Task: estimate the HSE06 hybrid DFT result for the (100) surface of Fe3Ir (space group Pmmn) (6.0 Å film) (remark: doubtful: it includes the strain energy of another functional's geometry).
Answer: surface energy γ 1.04 J m-2

Task: estimate the GW (G0W0@r2SCAN) result for La2Bi2O4I3Br (space group I4mm).
Answer: onset of the high-absorption region (α ≥ 10/μm) 4.463 eV, reflectance (589 nm) 15.96 %, n(589 nm) 2.330, extinction coefficient at 589 nm 0.000, n(193 nm) 2.852 and extinction coefficient at 193 nm 1.711

Q: What does PET-OMat-S (machine-learned potential) give for the (10-10) surface of Y3RhPd2Sn3 (space group P-62m) (13.0 Å film)?
A: The surface energy γ is 1.13 J m-2.

Task: estimate the vdW-DF3-opt2 result for Sr4P2ClBr (space group P2/m).
Answer: calculated width of the largest electronic gap close to EF 1.448 eV and calculated E_LUMO − E_HOMO 1.448 eV